Compound	Symmetry	Case	Theory	Result
monoclinic ordered CdS0.625Te0.375	Cm	nitrogen substitutional on sulfur (site 5 of 5), site fraction 1/10	r2SCAN meta-GGA	calculated widest gap in the density of states around E_F 0.418 eV; calculated E_gap (HOMO-LUMO) 0.000 eV
trigonal HgBr2 (mercuric bromide)	P-3m1	neutral bromine interstitial, Br-rich case, periodic cell with 27 atoms	r2SCAN+D3(BJ)	defect formation energy 1.3 eV
monoclinic ordered In0.4Al0.6N	C2	(100) slab, film thickness 14.6 Å	HISS	calculated direct band gap 2.208 eV
KLaTa2O6	Fm-3m	-	DFT (PBEsol)	heat of formation -2.9 eV per atom
cubic Ag1 Mg1 P1	F-43m	-	HSE06 hybrid DFT	calculated direct band gap 0.786 eV
rhombohedral Al8 C3 N4	R-3m	bromine substitutional on carbon (4-fold site), site fraction 1/9	HSE06 hybrid DFT	density of states N(E) averaged over approximately E_F ± 0.4 eV 0.130 states/eV per atom
monoclinic Cr2 Nb1 Se6	C2/m	-	rev-vdW-DF2	density of states N(E) averaged over approximately E_F ± 0.4 eV 0.502 states/eV per atom; spin polarisation of the electronic states near the Fermi level 28.78 %; maximum spin magnetic moment on a single atom 2.506 Bohr magnetons
monoclinic O3 Se3 Sn4 Te2	Pm	-	r2SCAN meta-GGA	density of states N(E) averaged over approximately E_F ± 0.4 eV 0.192 states/eV per atom
Co2 Si1 Ti1	-	thin (110)-oriented layer, thickness of about 8 Å, with substitution of the outermost Co by Ni	r2SCAN meta-GGA	density of states N(E) averaged over approximately E_F ± 0.2 eV 0.341 states/eV per atom; spin polarisation of the electronic states near the Fermi level 62.02 %
monoclinic Pt1 Ti5 Zn2	C2/m	indium substitutional on zinc, site fraction 1/8	DFT (PBEsol)	density of states N(E) averaged over approximately E_F ± 0.4 eV 1.183 states/eV per atom
orthorhombic Cs1 Cu1 S1	Cmcm	-	HSE06 hybrid DFT	heat of formation -0.9 eV per atom
tetragonal Mo5 Nb1 Ta2	I4/mmm	-	SevenNet-l3i5 (machine-learned potential)	bulk modulus K 244 GPa
TiTa3Co8	P-4m2	neutral Ti-on-Ta antisite (next to 12 Co and 4 Ta), 24-atom cell, from the pure elements	r2SCAN meta-GGA	defect formation energy -0.2 eV
tetragonal Au1 Mg1 Zn2	I-4m2	-	r2SCAN+SOC	density of states N(E) averaged over approximately E_F ± 0.2 eV 0.230 states/eV per atom; average Fermi velocity 11.06 10⁵ m/s
tetragonal Ag1 Ca2 Ni3 Sb4	P-4m2	gold substitutional on silver, site fraction 1/4	HISS	density of states N(E) averaged over approximately E_F ± 0.4 eV 0.336 states/eV per atom
orthorhombic ordered Mg2.5Zn0.5Ag	Pbam	neutral zinc vacancy, 32-atom supercell	DFT-LDA	density of states N(E) averaged over approximately E_F ± 0.4 eV 0.295 states/eV per atom